Simulation summary

When gallium(III) phosphide (+2.4% biaxial strain in the (001) plane) is calculated with GFN1-xTB (tight binding), the energy difference ΔE with respect to the unstrained lattice is 8.176 meV atom⁻¹ and the direction-averaged in-plane stress σip (positive for tension) is 2.381 GPa.

We ran DFT (r2SCAN) on a 2D slab of BiSbTe3 (+3% biaxial strain in its plane) and found that its energy difference ΔE with respect to the unstrained lattice is 13.55 meV atom⁻¹ and its mean in-plane stress (σxx + σyy)/2 (negative in compression) is 2.091 N/m.

When anti-CdCl2-type cesium monoxide (space group R-3m) (+1.2% biaxial strain in the (0001) plane) is calculated with DFT-PBEsol, the energy difference ΔE with respect to the unstrained lattice is 0.817 meV atom⁻¹ and the direction-averaged in-plane stress σip (positive for tension) is 0.322 GPa.

We ran PET-MAD-S 1.6 (machine-learned potential) on SrBaZr2O6 (space group P4/mmm) (+6.75% shear strain between [001] and [100]) and found that its energy difference ΔE with respect to the unstrained lattice is 16.32 meV atom⁻¹ and its shear stress τ is 5.372 GPa.

We ran DFT-PBE on cubic double perovskite barium yttrium tantalate (-2% uniaxial strain along [110]) and found that its energy difference ΔE with respect to the unstrained lattice is 3.799 meV atom⁻¹ and its uniaxial stress (tension positive) is -3.834 GPa.

When Pb2FeNbO6 (space group P4/mmm) (+0.8% biaxial strain in the (001) plane) is calculated with MACE-MPA-0 (machine-learned potential), the energy difference ΔE with respect to the unstrained lattice is 1.510 meV atom⁻¹ and the direction-averaged in-plane stress σip (positive for tension) is 2.229 GPa.

We ran DFT-PBEsol on Li7SbO6 (space group R3) (+2.4% shear strain between [1-100] and [11-20]) and found that its energy difference ΔE with respect to the unstrained lattice is 0.826 meV atom⁻¹ and its shear stress τ is 1.209 GPa.

We ran PET-MAD-S 1.6+D3(BJ) (machine-learned potential) on ordered Mg0.2Hg0.8S (space group I-4) (+3% uniaxial strain along [110], other dimensions held) and found that its energy difference ΔE with respect to the unstrained lattice is 4.984 meV atom⁻¹ and its uniaxial stress (tension positive) is 2.162 GPa.